Computed values

Zr4CoNiGe2Si2 (Cm) by BEEF-vdW (remark: doubtful: it includes the strain energy of another functional's geometry) => formation energy per atom -0.83 eV atom⁻¹
BaRa₂In₃Si₃H₃ (R3) by PBEsol => formation energy per atom -0.34 eV atom⁻¹
Y₃InN (yttrium indium nitride) (Pm3̄m) by SevenNet-l3i5 (machine-learned potential) => formation energy per atom -1.04 eV atom⁻¹
Cu2HgPbS4 (I-42m) by PET-MAD-S 1.6 (machine-learned potential) => formation energy per atom -0.31 eV atom⁻¹
intermetallic NbMoPt₆ (P4/mmm) by PBEsol => formation energy per atom -0.34 eV atom⁻¹
LaBiO₃ (lanthanum bismuth oxide) (C2/m) by WC => formation energy per atom -2.41 eV atom⁻¹
RbMg4PAs2 (P4/mmm) by MACE-MPA-0 (machine-learned potential) => formation energy per atom -0.62 eV atom⁻¹
Li7Cu (Fm-3m) by RPA@PBEsol (remark: doubtful: it includes the strain energy of another functional's geometry) => formation energy per atom 0.04 eV atom⁻¹